Calculations on cubic NdIrSi in P2$_{1}$3 with DFT-r2SCAN yield an elastic tensor component C$_{11}$ of 142 GPa, an elastic tensor component C$_{12}$ of 125 GPa and an elastic tensor component C$_{44}$ of 34.9 GPa. Calculations on Cs3Rb2CuSb2 in R-3m with r2SCAN+rVV10 yield a ⟨q$_{Bader}$⟩(Cs) of 0.64 e, a ⟨q$_{Bader}$⟩(Rb) of 0.72 e, a ⟨q$_{Bader}$⟩(Cu) of -0.38 e and a ⟨q$_{Bader}$⟩(Sb) of -1.49 e. Calculations on Tm2O2(CN2) in P-3m1 with DFT-r2SCAN (remark: 4f levels left out) yield a dE_g/dP of 14.0 meV/GPa, a calculated derivative of the band gap with respect to ln V of -1.99 eV, a calculated change in the smallest direct energy gap per unit volumetric strain of -2.18 eV and a bulk modulus of 142 GPa. With DFT-r2SCAN, we obtain for tetragonal MgTaRu$_{2}$ in P4/mmm a calculated band gap with SOC of 0.00 eV. With DFT-r2SCAN, we obtain for orthorhombic Na$_{2}$HgPb in Cmcm a ⟨V$_{Bader}$⟩(Na) of 11.6 Å3, a ⟨V$_{Bader}$⟩(Hg) of 38.9 Å3 and a ⟨V$_{Bader}$⟩(Pb) of 53.0 Å3. With DFT-r2SCAN, we obtain for Ba3Zn4 in Cmcm an interband contribution to ε$_{2}$ at 3 eV of 7.4 and an interband contribution to ε$_{2}$ at 5 eV of 3.7. With DFT-r2SCAN, we obtain for CaY2SnO6 in R3 an electric field gradient (EFG) V$_{zz}$ at calcium nuclei of 2.04 ×10²¹ V/m², a η of the EFG at Ca of 0.00, a Ca quadrupolar coupling magnitude of 2.01 MHz, a highest nuclear quadrupole resonance frequency of calcium of 0.431 MHz, an electric field gradient (EFG) V$_{zz}$ at tin nuclei of 1.19 ×10²¹ V/m² and a η of the EFG at Sn of 0.00. Calculations on monoclinic Rb$_{2}$BaNpSe$_{4}$ in P2/m with r2SCAN+rVV10 yield an electric field gradient (EFG) V$_{zz}$ at barium nuclei of 7.80 ×10²¹ V/m², a η of the EFG at Ba of 0.99, a Ba quadrupolar coupling magnitude of 44.5 MHz and a highest nuclear quadrupole resonance frequency of barium of 25.6 MHz. Calculations on orthorhombic Ag$_{3}$Sn in Pmm2 with DFT-r2SCAN yield an unscreened intraband plasma energy of 7.39 eV, an unscreened plasma energy (minimum over polarisation directions) of 7.01 eV, an energy of the lowest-lying plasmon of 10.71 eV, a plasmonic quality factor −ε$_{1}$/ε$_{2}$ at 633 nm of 0.80, a solar absorptance α$_{s}$ (opaque) of 23 % and a visible light transmittance of a 10 nm film of 25 %. With DFT-r2SCAN, we obtain for tetragonal ScZr$_{2}$SnC in P4/mmm a ⟨V$_{Bader}$⟩(Sc) of 11.4 Å3, a ⟨V$_{Bader}$⟩(Zr) of 16.1 Å3, a ⟨V$_{Bader}$⟩(Sn) of 34.7 Å3 and a ⟨V$_{Bader}$⟩(C) of 15.5 Å3. With DFT-r2SCAN, we obtain for V2GaSn2 in Cmce an electric field gradient (EFG) V$_{zz}$ at gallium nuclei of 13.7 ×10²¹ V/m², a η of the EFG at Ga of 0.46, a Ga quadrupolar coupling magnitude of 56.6 MHz and a highest nuclear quadrupole resonance frequency of gallium of 29.3 MHz. With DFT-r2SCAN, we obtain for tetragonal Sc$_{4}$CuZn in P4/mmm a ⟨q$_{Bader}$⟩(Cu) of -1.83 e and a ⟨q$_{Bader}$⟩(Zn) of -1.69 e.